{"compound": "crystalline W3NbC4 on top of ZrO2, with 4.5 interfacial O atoms per nm²", "method": "r2SCAN", "remark": "a learned potential made the glass", "separated-electrode WF [eV]": 5.379}
{"compound": "vertical PtSeTe/PtSe2 heterostructure of monolayers", "method": "r²SCAN+rVV10 with HSE06 band edges", "remark": "this method failed a lab check: barrier for holes", "VBO (PtSe2 relative to PtSeTe) [eV]": -0.853}
{"compound": "Mo0.25W0.75Te2 on WTeS", "method": "r²SCAN+rVV10", "binding energy per unit area [meV/Å²]": 17.83, "interlayer spacing [Å]": 3.607, "interface dipole Δ [eV]": -0.135}
{"compound": "TaSi2 on AlAs(001)", "method": "r2SCAN", "interfacial energy σ [J/m^2]": 1.83}
{"compound": "orthorhombic Cu3Sn (001)/rhombohedral RbDyO2 (10-11) interface", "method": "r²SCAN+rVV10 with HSE06 band edges", "remark": "this method failed a lab check: a barrier's change between two metals on one substrate; 4f levels left out", "Schottky barrier height for electrons [eV]": 1.97, "Schottky barrier height for holes [eV]": 3.07}
{"compound": "PdIn on InAlP2(001)", "method": "r2SCAN", "interfacial energy σ [J/m^2]": 0.78}
{"compound": "P63mc CdS(10-10) on P21/c GeS2(001)", "method": "r²SCAN+rVV10 with HSE06 band edges", "VBO (CdS relative to GeS2) [eV]": 0.81, "CBO (CdS relative to GeS2) [eV]": -0.46}
{"compound": "cubic ScAs (100) with a hexagonal V2AlC (0001) overlayer", "method": "r²SCAN+rVV10", "work of separation [J/m^2]": 3.06, "closest atomic contact across the interface [Å]": 2.46, "contact potential difference Φ(V2AlC) − Φ(ScAs) [eV]": 0.61}
{"compound": "I-42d CuInSe2(103) on I-42d CuGaSe2(103), fit 3", "method": "HSE06", "remark": "not checked against measurements", "VBO (CuInSe2 relative to CuGaSe2) [eV]": 0.03, "CBO (CuInSe2 relative to CuGaSe2) [eV]": -0.60}
{"compound": "SnSe (100) (Pnma) with a rutile-type CoF2 (100) overlayer", "method": "r²SCAN+rVV10", "work of separation [J/m^2]": 0.26, "closest atomic contact across the interface [Å]": 2.88, "interface dipole Δ [eV]": 0.09}
{"compound": "ScPd3/AlN (000-1) Schottky contact", "method": "r2SCAN", "interfacial energy σ [J/m^2]": 1.71}
{"compound": "Pb0.5Sr0.5TiO3–K0.5Na0.5Nb0.5Sb0.5O3 heterointerface, pseudomorphic on Pb0.5Sr0.5TiO3(001)", "method": "a dielectric-dependent hybrid+SOC", "VBO (Pb0.5Sr0.5TiO3 relative to K0.5Na0.5Nb0.5Sb0.5O3) [eV]": 1.538, "computed band gap E_g of Pb0.5Sr0.5TiO3 [eV]": 2.560, "computed band gap E_g of K0.5Na0.5Nb0.5Sb0.5O3 [eV]": 4.924}